First-principles data

With rev-vdW-DF2, we obtain for Co6TaGe6 (space group #191) a density of electronic states g(E) within roughly 0.4 eV on either side of the Fermi level of 0.722 states/eV per atom.

With DFT (PBEsol), we obtain for TiTaN2 (space group #174) (ε_biax = +1.5% in the (0001) plane) a density of electronic states g(E) within roughly 0.4 eV on either side of the Fermi level of 0.369 states/eV per atom, an energy relative to the unstrained structure of 9.067 meV/atom and a direction-averaged in-plane stress σip (positive for tension) of 8.800 GPa.

Calculations on GaIn6N2As5 (space group #160) with DFT (PBEsol) yield a density of electronic states g(E) within roughly 0.4 eV on either side of the Fermi level of 0.114 states/eV per atom.

With DFT (PBE), we obtain for SnC2SiO8 (space group Immm) (remark: doubtful) a density of electronic states g(E) within roughly 0.4 eV on either side of the Fermi level of 0.298 states/eV per atom.

With r2SCAN+rVV10, we obtain for Mo3SnSe2Te6 (space group #44) a density of electronic states g(E) within roughly 0.4 eV on either side of the Fermi level of 0.312 states/eV per atom.

With DFT (PBE), we obtain for VTi3O8 (space group #65) (input structure: orthorhombic Cmmm, polymorph 1) (remark: doubtful) a density of electronic states g(E) within roughly 0.4 eV on either side of the Fermi level of 0.285 states/eV per atom and a spin polarisation of the electronic states near the Fermi level of 87.35 %.

Calculations on VSeO5 (space group Pnma) with DFT (r2SCAN) (remark: doubtful) yield a density of electronic states g(E) within roughly 0.4 eV on either side of the Fermi level of 0.153 states/eV per atom and a spin polarisation of the electronic states near the Fermi level of 99.50 %.

Calculations on Pd5In3 (space group Pbam) with PW91 yield a density of electronic states g(E) within roughly 0.4 eV on either side of the Fermi level of 0.343 states/eV per atom.

Calculations on NiCoHfSi2 (space group #22) (ordered, space group I-4m2) with DFT (PBEsol) yield a density of electronic states g(E) within roughly 0.4 eV on either side of the Fermi level of 0.603 states/eV per atom, a spin polarisation of the electronic states near the Fermi level of -0.63 % and a maximum local spin moment of 0.529 μB.

With DFT (PBEsol), we obtain for YBa2Cu3O7 (space group Pmmm) (remark: doubtful) a density of electronic states g(E) within roughly 0.4 eV on either side of the Fermi level of 0.331 states/eV per atom.

With DFT (PBE), we obtain for Ga3Mn6MgAs3 (space group #187) (+2.4% biaxial strain in (0001), no Poisson relaxation) a density of electronic states g(E) within roughly 0.4 eV on either side of the Fermi level of 0.575 states/eV per atom, a spin polarisation of the electronic states near the Fermi level of -20.43 %, a maximum local spin moment of 2.261 μB, an energy relative to the unstrained structure of 14.13 meV/atom and a direction-averaged in-plane stress σip (positive for tension) of 6.103 GPa.

With PBE+D3(BJ), we obtain for SnSTe (space group #156) (+3% uniaxial deformation along [0001], cell otherwise fixed) a density of electronic states g(E) within roughly 0.4 eV on either side of the Fermi level of 0.390 states/eV per atom, an energy relative to the unstrained structure of 1.976 meV/atom and an axial stress under uniaxial loading (tensile positive) of 0.796 GPa.

With SCAN, we obtain for Cu9In2Sn (space group P-3m1) a density of electronic states g(E) within roughly 0.4 eV on either side of the Fermi level of 0.266 states/eV per atom.

Calculations on cementite-type Ni3C with DFT (PBEsol) yield a density of electronic states g(E) within roughly 0.4 eV on either side of the Fermi level of 0.674 states/eV per atom.

With DFT (LDA), we obtain for LaFe3Si2 (space group P6/mmm) (no spin) (remark: doubtful) a density of electronic states g(E) within roughly 0.4 eV on either side of the Fermi level of 1.446 states/eV per atom.

Calculations on Co3MgO4 (space group #10) (-3.6% uniaxial strain parallel to [010]) with DFT (PBEsol) yield a density of electronic states g(E) within roughly 0.4 eV on either side of the Fermi level of 0.671 states/eV per atom, a maximum local spin moment of 2.337 μB, an energy relative to the unstrained structure of 7.765 meV/atom and an axial stress under uniaxial loading (tensile positive) of -8.127 GPa.